YSc<sub>4</sub> in I4/mmm, #139, neutral v<sub>Sc</sub> center (next to 12 Sc), 25-atom host supercell
functional: HSE06
average DOS within approximately ±0.4 eV of the Fermi level: 1.405 states/eV per atom

CuMnZrS<sub>4</sub> in Imma, #74
functional: HSE06
average DOS within approximately ±0.4 eV of the Fermi level: 0.208 states/eV per atom
spin polarization near the Fermi level: 96.98 %
maximum atom-resolved spin moment: 4.158 μ_B

TiMnCo<sub>2</sub> in P4/mmm, #123
functional: r2SCAN
remark: doubtful: the cell and its end members may not have kept one structure
ΔH<sub>mix</sub> relative to TiCo (Pm-3m) and MnCo (Pm-3m): -115.2 meV/atom

VWC<sub>2</sub> in Imm2, #44
functional: PBEsol
average DOS within approximately ±0.4 eV of the Fermi level: 0.661 states/eV per atom
ΔH<sub>mix</sub> relative to VC (P-6m2) and WC (P-6m2): 5.795 meV/atom